Computed values

According to CHGNet 0.3.0 (machine-learned potential), Ti3GeS4O (P-6m2) has a bulk modulus of 77 GPa.